- unpassivated GaAs(110) surface, reaction MeOH → OMe* + H* (dissociative adsorption), surface supercell of 1.35 nm²: transition-state theory on r²SCAN+rVV10 (remark: this method missed its lab check on barriers) log10 of the rate constant of crossing the barrier in s⁻¹ (from the adsorbed state, 400 °C) 2.8
- N_O close to the SiO<sub>2</sub>–Si<sub>3</sub>N<sub>4</sub> interface, z = 5.2 Å into a-SiO<sub>2</sub> (z = 0 at interface 2), bonding neighbors: 2 Si: HSE06 (remark: one site in one model; not converged with the cell's size; this method missed its lab check; includes rebonding) vertical level above valence band of amorphous Si3N4 (charge 0 to -1) 2.92 eV, relaxation energy after the vertical transition (charge 0 to -1) 2.08 eV, mass-weighted displacement ΔQ between the charge states (0/-1) 13.6 amu^½ Å
- β-Si3N4(0001) with 6.0 NH2 and 6.0 NH per nm², band of the bend of NH bonded to two Si (2 modes per cell) at the reacting site before the step Ru(dmbd)(CO)3 → Ru(dmbd)(CO)2* + CO (dmbd = 2,3-dimethylbutadiene), 1.5 nm² cell: r²SCAN+rVV10 (remark: such values missed their lab check in r2SCAN+rVV10) harmonic wavenumber (intensity-weighted mean) 1215 cm-1, harmonic wavenumber with D in place of H 1031 cm-1
- ZnInGaO<sub>4</sub> (indium gallium zinc oxide) [R3m], point defect Sn<sub>Ga</sub>, modeled as ordered, q = +1 defects at 1E20/cm³, no phonon scattering by electrons or holes: r²SCAN + T-matrix and Boltzmann transport (remark: this method missed its lab check on dopants that give free carriers; the defect's scattering is probably a little low; the real, disordered material conducts heat much less well) mean phonon-defect scattering rate (1.5 THz) 0.76 ns⁻¹
- bare monoclinic-phase HfO<sub>2</sub> (-111) substrate, Pt atom (bonded to 8 C) of intact adsorbed Pt(MeCp)Me3, coverage 0.76 × 10¹⁴ cm⁻²: r²SCAN ΔSCF on r²SCAN+rVV10 geometries (remark: its lab check passed, but had no case like this; its calibration, in a metal, may not carry over; less sure for a transition metal in a compound) core-level Pt 4f7/2 binding energy (from the vacuum level of the adsorbate-free surface, calibrated to one measured line) 79.06 eV
- fluorine-terminated m-ZrO<sub>2</sub>(-111) with a F surface density of 18.0 nm⁻², reaction Zr(NH3)2* + 4 F* → Zr vacancy + ZrF4(NH3)2(g) at a top Zr atom (originally bonded to 6 F; already out on the surface, 6.4 Å from its lattice site), for a reconstructed variant of the surface, lateral cell area 1.33 nm²: RPBE//r²SCAN+rVV10 (remark: not checked against measurements; the last uptake includes an O atom's return to its site; the surface has many rebuilt forms, and lower ones may exist; the surface is metastable, as it has a lower form) desorption energy of the etch product 0.90 eV
- dissociation of adsorbed SiH<sub>3</sub>CH<sub>3</sub> into adsorbed CH<sub>3</sub> and SiH<sub>3</sub> on mixed Co/Si-terminated CoSi(100) precovered with 20.5 cobalt atoms per nm², A = 1.17 nm²: harmonic transition-state theory on optB88-vdW//rev-vdW-DF2 (remark: the same calculation in rev-vdW-DF2 missed its lab check on clean surfaces' barriers; the path may rise further; only an estimate, as no saddle converged; further bonds break past the saddle) log10 of the reaction probability per collision from the gas (300 °C) 0.0
- OsAl [Pm-3m], freestanding [111]-oriented nanowire, 0.96 nm in diameter,, wire stoichiometry Al<sub>14</sub>Os<sub>14</sub>, 28 atoms in the 1D unit cell, temperature 300 K, axial current flow: PBEsol on rescaled r²SCAN geometries (remark: not checked against measurements; functionals differ widely on its moments) ballistic conductance (Fermi level shifted by -0.2 eV) 6.51 G₀, ballistic conductance (Fermi level shifted by -0.1 eV) 6.83 G₀, ballistic conductance (Fermi level shifted by +0.1 eV) 6.02 G₀, ballistic conductance (Fermi level shifted by +0.2 eV) 4.85 G₀
- wurtzite GaN [P63mc], Cd on Ga's site next to interstitial Ga, charge +2, atom: Ga with 4 N at 1.85 to 2.06 Å, 1 Cd at 2.40 Å and 3 Ga at 2.55 to 2.66 Å, part of the defect: r²SCAN Bader charge of Ga (ground state) 1.53 e, change in the Bader charge of Ga (from the perfect crystal) -0.08 e
- the reaction Ti(CH3CH(CH3)O)4* → Ti(CH3CH(CH2)O)(CH3CH(CH3)O)3* + H* on Si/Ti-terminated C54-TiSi2(131) (axes a < b < c): harmonic transition-state theory on RPBE//rev-vdW-DF2 log10 of the forward rate constant in s⁻¹ (200 °C) -5.5, log10 of the forward rate constant in s⁻¹ (300 °C) -2.4, log10 of the forward rate constant in s⁻¹ (400 °C) -0.2, log10 of the backward rate constant in s⁻¹ (300 °C, per site at unit coverages) 3.3, log10 of the reaction probability per collision from the gas (300 °C) -15.2
- an extra Ti atom in organosilicate glass (SiCOH) with two methyl groups to three Si, Fermi level at mid-gap: DD-PBE0 on r²SCAN geometries (remark: not checked against measurements; the glass is a bond-switching model; a higher charge may be more stable) most stable charge state 2 e
- rutile titania [P4<sub>2</sub>/mnm], point defect Mn<sub>Ti</sub>, total magnetic moment 3 μB for q = 0 and 4 μB for q = -1: HSE06 (remark: depends on the cell's size; the host also self-traps holes; such energies were too low in their lab check) vertical emission energy if radiative (hole capture at charge -1) 0.48 eV, vertical photoionization energy (hole release from charge 0) 2.72 eV
- the reaction AlClI* → AlCl* + I* on Al-terminated D023-ZrAl3(110): rev-vdW-DF2 (remark: this method missed its lab check) activation barrier from the adsorbed reactant 0.12 eV
- a Ge dangling bond (backed by two Ge and one O) near the interface of Al2O3 on Ge(001), 0.9 Å into the Ge from interface 1, the upper (001) face of Ge against Al2O3, total charge 0, reaction: Ge• + HF → Ge-F + H: r²SCAN+rVV10 (remark: one path at one site in one model; the released atom ends up bonded, not free; not checked against measurements) energy of the transition state relative to the neutral dangling bond alone and HF in the gas 0.19 eV
- lone W adatom on the Ru-alloyed Mo(110) surface, with Ru in 25% of top-layer sites: RPBE (remark: the same calculation in r2SCAN+rVV10 missed its lab check on metal adatoms; the added element's arrangement is assumed) adsorption energy from the free atom (negative if bound) -6.285 eV
- Al<sub>8</sub>SbAs<sub>7</sub> [F-43m], point defect Ag<sub>i</sub>, ordered phase of the alloy: r²SCAN Bader charge of the Ag atom (defect charge +1) -0.09 e
- near-interfacial C_i defect in the Al<sub>2</sub>O<sub>3</sub>-on-4H-SiC(0001) structure, 3.6 Å into the 4H-SiC from interface 2, the C face, (000-1), of 4H-SiC against Al2O3, bonded to 1 C + 3 Si at charge +2, bonded to 1 C + 3 Si at charge -2: HSE06 (remark: one site in one model; not converged with the cell's size; this method missed its lab check) transition level above valence band of 4H-SiC (+2/0) 1.07 eV, transition level below conduction band of 4H-SiC (+2/0) 2.07 eV, transition level above valence band of amorphous Al2O3 (+2/0) 3.59 eV, transition level below conduction band of amorphous Al2O3 (+2/0) 1.85 eV, transition level above valence band of 4H-SiC (0/-1) 1.93 eV, transition level below conduction band of 4H-SiC (0/-1) 1.20 eV
- one Sr atom on free-standing monolayer 1T-PtSe2 with one Pt vacancy, where it lands from above: r²SCAN+rVV10 (remark: the atom pulls one of the sheet's from its place) Bader charge of Sr 1.50 e, Hirshfeld moment of Sr 0.00 μB, net spin moment 0.0 μB, shortest Sr-Se distance 2.87 Å
- Ni3Si [Pm-3m], dissolved Co, rich limits set by the pure elements or spontaneous vacancies, ignoring other compounds: r²SCAN (remark: this method missed its lab check; this route is in doubt) equilibrium activation energy of diffusion by Ni vacancies, from its most stable site (Ni-rich) 2.69 eV, equilibrium activation energy of diffusion by Ni vacancies, from its most stable site (Si-rich) 2.11 eV
- 4H-silicon carbide, Al<sub>Si</sub>-B<sub>Si</sub> complex, 4H polytype, charge -1, spin 1/2, on the hexagonal site of Si and the quasi-cubic site of Si, about Cs symmetry, nucleus: Si with 4 C at 1.85 to 1.90 Å, 1.86 Å from the atom with the most spin, mean of 2 alike: HSE06 net spin on the atom (in its Voronoi cell) 0.007 electrons, net s spin on the atom (in its PAW sphere) -0.003 electrons, net p spin on the atom (in its PAW sphere) -0.007 electrons, net d spin on the atom (in its PAW sphere) 0.010 electrons
- orthorhombic Pca2₁ Hf<sub>0.5</sub>Zr<sub>0.5</sub>O<sub>2</sub>, (101) film, ε<sub>xx</sub> = ε<sub>yy</sub> = -3%, single SQS cell (Hf<sub>16</sub>Zr<sub>16</sub>O<sub>64</sub>), lowest unconstrained switching pathway found, 32 f.u. switched: PBEsol (remark: not checked against measurements; the path passes a structure below both polar states; its saddle is one of uniform reversal) switching barrier 20.4 meV per formula unit
- V2AlC [P63/mmc], Mg migration by the vacancy mechanism, on Al's site, paired with a vacancy of Al: RPBE on r²SCAN geometries (remark: not checked against measurements; activation energies built on it missed their lab check) migration barrier (within the (001) plane) 0.80 eV, top of the highest hop in which the guest moves (above the lowest guest-vacancy pair) 0.75 eV
- dangling bond on an As atom back-bonded to one As, one Ga and one In, near the interface between Al<sub>2</sub>O<sub>3</sub> and In<sub>0.5</sub>Ga<sub>0.5</sub>As(001) terminated by As, 1.4 Å into the In0.5Ga0.5As from interface 2, the lower As-terminated (001) face of In0.5Ga0.5As against Al2O3, total charge 0, reaction: among the atoms of As• + H2S, a step that forms As-S: r²SCAN (remark: one path at one site in one model; the start was held apart, and is no minimum; not checked against measurements) reaction energy (final less initial state) -0.32 eV
- near-interface O vacancy in a-SiO<sub>2</sub>/β-Ga<sub>2</sub>O<sub>3</sub>(010), z = 1.5 Å into a-SiO<sub>2</sub> (z = 0 at interface 1), bonding neighbors: 2 Si: HSE06 (remark: one site in one model; includes a wider rearrangement of the stack; this method missed its lab check) transition level above valence band of β-Ga2O3 (+2/0) 1.96 eV, transition level below conduction band of β-Ga2O3 (+2/0) 2.24 eV, transition level above valence band of amorphous SiO2 (+2/0) 2.43 eV, transition level below conduction band of amorphous SiO2 (+2/0) 5.04 eV